Computed values

compound; symmetry; system; functional; remark; ²⁹Si principal hyperfine coupling constant (smallest in magnitude) [MHz]; ²⁹Si A-tensor principal component of second-largest magnitude [MHz]; ²⁹Si principal hyperfine coupling constant of largest magnitude [MHz]
3C-SiC; #216; substitutional manganese impurity at the silicon site, 3C polytype, charge 0, spin 3/2, about Cs symmetry, nucleus: Si with 4 C at 1.88 to 1.89 Å, 3.09 Å from the atom with the most spin, mean of 2 alike, the lower in isotropic coupling's size of 2 such; HSE06 hybrid DFT; the isotropic part lacks core polarization; -9.55; -9.76; -11.9